r2SCAN+rVV10 gives Al(100) slab, initially bare, with Br surface coverage of 6.3 atoms per square nanometre (surface unit cell of 1.27 nm²) (remark: a rebuilt layer, which a real surface needn't reach; from a provisional projection) a ⟨ICOHP⟩ of Br–Al bonds, added Br bound to 2 Al of -3.58 eV and an avg. Br-Al bond order from ICOBI, added Br on 2 Al of 0.51.
r²SCAN gives Ar trapped at a vacancy of Ni in cubic Ni3Si in No. 221 (remark: not checked against measurements; the lowest interstitial has a host atom off its site, which may take a high barrier to reach; in the undisturbed crystal it would dissolve less, bind to vacancies more strongly and perhaps move faster; the small cell strains the interstitial, raising its energy) a log₁₀ c_v for 50% Ar trapping at 100 °C (c_v in vacancies per host atom) of -62.5, a log₁₀ c_v for 50% Ar trapping at 400 °C (c_v in vacancies per host atom) of -34.4 and a log₁₀ c_v for 50% Ar trapping at 800 °C (c_v in vacancies per host atom) of -21.3.
HSE gives the Ge(Al)-Mg(Al) complex in wurtzite AlN in No. 186 (charge -1, spin 1/2, about C1 symmetry, nucleus: N with 3 Al at 1.87 to 1.89 Å and 1 Ge at 2.00 Å, 2.0 Å from the atom with the most spin) (remark: this charge is never the stable one) a ¹⁴N Fermi contact hyperfine constant of 70.6 MHz, a ¹⁴N dipolar HFCC A_dip (A∥ = A_iso + 2A_dip) of 5.30 MHz, a ¹⁴N quadrupole coupling constant e²qQ/h of 1.43 MHz, an asymmetry parameter of the electric-field-gradient (EFG) tensor of 0.33, a local spin population from Voronoi analysis of 0.127 electrons and a local s-channel spin population (PAW-sphere projection) of 0.023 electrons.
r2SCAN+rVV10 gives the etch step COF2(g) → COF (on 1 As) + F (on 1 Ga) (COF2 breaking its C-F bond) on bare GaAs(110) slab (1.35 nm² supercell) (remark: not checked against measurements; the path starts from an adduct; the saddle covers only a later part of the step) an energy barrier from the adsorbed reactants to the transition state of 0.16 eV, an E(TS) − E(separated reactants) of -0.34 eV and an effective barrier (largest energy rise from an earlier to a later state along the pathway) of 0.16 eV.